reaction Ir(acac)3* + O* → Ir(acac)2* + CH3C(O)2CHC(CH3)O* on Ir(111), acac: acetylacetonate
functional: r²SCAN+rVV10//rev-vdW-DF2
remark: the same calculation in rev-vdW-DF2 missed its lab check; the path may rise further; the barrier may be far too high, as the path may not begin at the reactant's lowest pose; only an estimate, as no saddle converged
E$_{TS}$ − E$_{IS}$, with the reactants adsorbed separately as the initial state: 2.02 eV

amorphous indium zinc oxide with an atomic In:Zn ratio of 1:5, Zn atom (neighbours O at 2.03, 2.06, 2.14 and 2.16 Å; H at 1.64 Å; nearest metal Zn at 2.62 Å; 1.64 Å from the defect) at interstitial H (charge -1; as H on metal; nearest metals Zn at 1.6 Å, Zn at 1.7 Å, Zn at 2.7 Å, Zn at 2.7 Å and Zn at 2.8 Å)
functional: DFT-r2SCAN
remark: such values missed their lab check; a learned potential made the glass; usually not the lowest form at this charge
⁶⁷Zn NQCC (C_Q): 29.4 MHz
electric-field-gradient (EFG) asymmetry η: 0.43

amorphous SiO$_{2}$ after drying, with exposed, strained Si and a free OH coverage of 1.4 per nm², reaction O-H* + B2H6 → O-B2H5* + H2, cell footprint 1.45 nm²
functional: optB88-vdW//r²SCAN+rVV10
remark: r2SCAN+rVV10 missed its lab check on barriers; one patch of a glass that a learned potential made; other bonds change too; the slab has a lower form
activation barrier from the adsorbed state: 1.14 eV
TS energy relative to separated reactants: 0.62 eV

uncovered TiN(100) compared with amorphous SiO$_{2}$ having an OH density of 4.1 nm⁻², initial uptake of RuO4 after the inhibitor CF3COOH (100 Pa; a layer with a one-molecule gap in each cell wherever it stays), precursor gas at 10 Pa
functional: transition-state theory on optB88-vdW//r²SCAN+rVV10 (no better than guessing on published processes)
remark: r2SCAN+rVV10 missed its lab check on sticking probabilities; first steps on ideal surfaces, not a film's selectivity; one patch of a glass that a learned potential made; the limits are for a further step that takes 1 s or no time; the slab has a lower form; this approach missed its lab check on selectivity; uptake on TiN(100) is rough
lower-bound estimate of the decadic logarithm of the uptake-rate ratio of TiN(100) to SiO$_{2}$ at 150 °C: 10.1
log10(r_TiN(100)/r_SiO$_{2}$) upper bound (150 °C): 22.2

polar orthorhombic (Pca21) Hf0.5Zr0.5O2 with Gd on 6.25% of the cation sites and compensating vacancies on 1.56% of the O sites, (111) film at -3% biaxial strain, one quasi-random Hf15Zr15Gd2O63 cell, uniform polarization reversal through the tetragonal structure
functional: HSE06 on r²SCAN+rVV10 geometries
remark: 4f levels left out
calculated band gap E$_{g}$ (at the transition state): 5.14 eV

the reaction Ir(EtCp)(cod)(g) + AlI3(g) + 9/2 H2(g) → IrAl(s) + 15/2 C2H4(g) + 3/2 I2(g), cod: 1,5-cyclooctadiene
functional: ωB97M-V with measured sublimation enthalpies and rev-vdW-DF2's formation energy of the solid
remark: this method missed its lab check
298 K reaction enthalpy: 3.66 eV

adsorbed OH on Mo(110) with preadsorbed O at 6.2 atoms/nm², 1.12 nm² of surface per periodic cell
functional: rev-vdW-DF2
remark: this method missed its lab check on clean surfaces
ΔE$_{form}$ (ref. H$_{2}$O(g) and H$_{2}$(g)): -1.31 eV
change in E$_{ads}$ with respect to the pristine surface (positive = less strongly bound): 0.10 eV

the gas-phase reaction Pt(MeCp)Me3 → Pt(MeCp)Me2 + Me
functional: a collision-limit estimate on r²SCAN-D4//PBE0-D3(BJ)
remark: not checked against measurements
upper-bound log10 k(p→∞) at 200 °C, with k in s⁻¹: -3.0
upper-bound log10 k(p→∞) at 300 °C, with k in s⁻¹: 0.8
upper-bound log10 k(p→∞) at 400 °C, with k in s⁻¹: 3.5

amorphous InGaZnO4 (cooled at 3 K/ps), Ga atom (bonded to 4 O; 3.78 Å from the defect) at an O vacancy (charge +2; the missing O was bonded to 1 In and 2 Ga; nearest metals Ga at 2.2 Å, In at 2.5 Å, Ga at 2.7 Å, Ga at 3.2 Å and In at 3.7 Å)
functional: LAK on r²SCAN geometries
remark: such values missed their lab check; a learned potential made the glass; includes a lasting rearrangement of the glass
⁷¹Ga quadrupolar coupling constant C_Q: 6.1 MHz

Y–O bond cleavage in Y(OH)F(H$_{2}$O)-OY(OH)$_{2}$(H$_{2}$O) (a cluster model of Y$_{2}$O$_{3}$) by H$_{2}$O$_{2}$ in aqueous solution with the reagent's O–O bond left intact, 3 additional explicit waters, etchant concentration 1 mol/L, via initial coordination of the entering group to the metal
functional: PBE0-D3(BJ)/SMD//B3LYP-D4
remark: this method missed its lab check; the change with temperature is unreliable; the metal has fewer neighbors than in many solids, so may react far more easily than its film; the metal may hold too few waters; ωB97M-V's barriers on metals are below measured ones; forms with a further bridge, which can be much lower, were left out
log10 of the per-bond transition state theory rate in s⁻¹ at 80 °C in 1 M etchant: 8.5

reaction Mo((CH3)3CNH)((CH3)3CN)(NH2)* → Mo((CH3)3CN)2(NH2)* + H* on Mo/N-terminated β-Mo2N(001)
functional: harmonic transition-state theory on r²SCAN+rVV10//rev-vdW-DF2
remark: the same calculation in rev-vdW-DF2 missed its lab check on barriers; the program warned about an electronic state; the barrier may be too low, as DFT didn't follow the whole path
lg(k$_{fwd}$/s⁻¹) at 200 °C: 6.9
lg(k$_{fwd}$/s⁻¹) at 300 °C: 8.2
lg(k$_{fwd}$/s⁻¹) at 400 °C: 9.1
log10(k$_{rev}$/s⁻¹) at 300 °C, per site at unit coverages: 3.9

clean Cu(100), ordered monolayer of the phosphonic acid C2H7O3P (R-PO(OH)2 → RPO3H* + ½ H2, R = ethyl), molecular coverage 5.26 nm⁻², 2 per periodic cell
functional: optB88-vdW on rev-vdW-DF2 geometries
remark: not checked against measurements; noisy by about 0.05 eV
work function of the bare surface: 4.83 eV

t-Hf$_{0.5}$Zr$_{0.5}$O$_{2}$:Cr (P42/nmc) with 12.5% Cr on the cation sublattice and 3.12% charge-compensating V_O on the O sublattice, unstressed, disorder represented by a single Hf$_{14}$Zr$_{14}$Cr$_{4}$O$_{62}$ quasirandom cell
functional: DFT-HSE06
remark: the same calculation in r2SCAN+rVV10 missed its lab check; the tetragonal cell is distorted, and is tetragonal only on average
⟨ε^S⟩, static relative permittivity: 29.9
smallest principal component of the clamped static dielectric tensor: 21.2
intermediate principal value of the clamped static dielectric tensor: 33.7
maximum principal static dielectric constant, strain-clamped: 34.8

amorphous indium gallium zinc oxide with an atomic ratio of In:Ga:Zn = 1:2:1, H atom (neighbours Ga at 1.60 Å (which has 3 O), In at 1.91 Å (4 O); nearest O at 2.46 and 2.57 Å) at an O vacancy holding two H (charge 0; as two H on metals; the missing O was bonded to 1 In, 2 Ga and 1 Zn; nearest metals Ga at 1.8 Å, Ga at 2.1 Å, In at 2.1 Å, Zn at 2.6 Å and Zn at 3.6 Å)
functional: LAK on r²SCAN geometries
remark: such values missed their lab check, which had only other elements; a learned potential made the glass
²H quadrupolar coupling constant (C_Q): 0.078 MHz
electric-field-gradient (EFG) asymmetry η: 0.34

rock salt GaN with Zn on 8.33% of the cation sites and Ta on 4.17% of the cation sites, stress-free, one quasi-random Ga42Zn4Ta2N48 cell
functional: r²SCAN+rVV10
mean Ga charge state from Bader partitioning, positive for electron loss: 1.75 e
mean Ta charge state from Bader partitioning, positive for electron loss: 2.68 e
mean Zn charge state from Bader partitioning, positive for electron loss: 1.22 e
mean N charge state from Bader partitioning, positive for electron loss: -1.75 e

zinc-blende AlP in F-43m, Sn on P's site
functional: DD-RSH-CAM
remark: this method missed its lab check on levels
ZPL (h⁺ capture at q = -1): 1.37 eV
lattice relaxation energy for hole capture by the -1 charge state: 0.31 eV
mean phonon energy of the q → q + 1 hole-capture transition with q = -1: 43 meV
HR factor S, lower limit (h⁺ capture, charge state -1): 7.0
ΔE$_{b}$ (classical, nonradiative hole capture, q = -1): 0.93 eV
emission peak energy for radiative hole capture in charge state -1: 1.07 eV